Simulation summary

AlB3N4 (Amm2) (at 0.5 GPa) was studied in GFN1-xTB (tight binding) (remark: doubtful: it relaxed to a cell whose proportions differ from the given one's by over 8%), where its effective mass of electrons equals 1.28 m0.
Within PBE, Hf2ZrTiN4 (Cm) (-3% biaxial strain in the (010) plane) is found to have a theoretical energy band gap of 0.0 eV.